Task: estimate the r2SCAN ΔSCF on r2SCAN+rVV10 geometries result for a C atom (bonded to 3 H and C; one of 4 alike) of intact adsorbed SiH2(NEt2)2 on 1 ML H(fcc)/Ru(0001) (θ = 0.63 nm⁻²) (remark: not checked against measurements; at best metastable, as a reacted form is lower).
Answer: core-level C 1s binding-energy shift (relative to C bonded to 3 H and C in gaseous SiH2(NEt2)2, after adding the adsorbate-free surface's work function) -0.56 eV, initial-state part of the C 1s shift (relative to C bonded to 3 H and C in gaseous SiH2(NEt2)2, after adding the adsorbate-free surface's work function) 1.07 eV and final-state (screening) part of the C 1s shift (relative to C bonded to 3 H and C in gaseous SiH2(NEt2)2, after adding the adsorbate-free surface's work function) -1.63 eV

Task: estimate the PBEsol ΔSCF on r2SCAN+rVV10 geometries result for a C atom (in C5HF6O2; bonded to 3 F and C; one of 2 alike) of reacted hexafluoroacetylacetone (enol) (split into C5HF6O2 (on Hf) and H (on O)) on hydroxyl-covered monoclinic HfO$_2$(-111) with OH densities of 2.3 nm⁻² (terminal) and 2.3 nm⁻² (bridging) (θ = 0.76 nm⁻²) (remark: not checked against measurements; other products may be lower).
Answer: core-level C 1s binding-energy shift (relative to C bonded to 3 F and C in gaseous Hhfac, a mean over 2 such atoms) -1.42 eV

Q: What does HSE06 ΔSCF on r2SCAN+rVV10 geometries give for a C atom (in C11H24N3Zr; bonded to H, 2 C and Zr; one of 5 alike) of reacted ZrCp(NMe2)3 (turned into C11H24N3Zr (with H from the slab, on O)) on amorphous Al2O3 with 7.2 OH per nm² (coverage 0.45 per nm²) (remark: not checked against measurements; one small patch, and a learned potential made the glass; the surface is metastable, as it has a lower form; other products may be lower)?
A: The core-level C 1s binding-energy shift (relative to C bonded to H, 2 C and Zr in gaseous ZrCp(NMe2)3) is 0.54 eV.

Task: estimate the r2SCAN ΔSCF on r2SCAN+rVV10 geometries result for a C atom (bonded to O and 3 C) of intact adsorbed tBuOH on adsorbate-free Cu(111) (θ = 1.14 nm⁻²) (remark: not checked against measurements; the hole is probably overscreened in this small cell).
Answer: core-level C 1s binding-energy shift (relative to C bonded to O and 3 C in gaseous tBuOH, after adding the adsorbate-free surface's work function) -0.42 eV and final-state (screening) part of the C 1s shift (relative to C bonded to O and 3 C in gaseous tBuOH, after adding the adsorbate-free surface's work function) -1.91 eV